First-principles data

Crystal  Symmetry  System  Functional  Remark  Result
alpha-quartz silica  -  Cu interstitial, charge +2, spin 1/2, about C1 symmetry, nucleus: O with 2 Si at 1.63 to 1.67 Å, 2.4 Å from the atom with the most spin  r2SCAN on HSE06 geometries  the sign means little, as η is near 1  electric quadrupole interaction constant eQV_zz/h of O-17 -4.52 MHz
monoclinic hafnium oxide  P2₁/c  Si-for-Hf substitution, charge +1, spin 1/2, about C1 symmetry, nucleus: O with 3 Hf at 2.07 to 2.15 Å, 4.2 Å from the atom with the most spin  r2SCAN on HSE06 geometries  -  electric quadrupole interaction constant eQV_zz/h of O-17 -1.20 MHz; atomic spin population (Voronoi partitioning) 0.015 electrons